Simulation summary

At the PBEsol (partly with r²SCAN force constants) + T-matrix level, W_Si in 4H-silicon carbide (4H, Si(k) site, q = +2) (remark: not checked against measurements; the defect's scattering is probably a little low; a charged defect's resonance can depend on the cell's size; from a small supercell, whose images affect the defect strongly) shows a lowest resonance frequency in phonon scattering from the phase shifts, including broad resonances of 3.5 THz.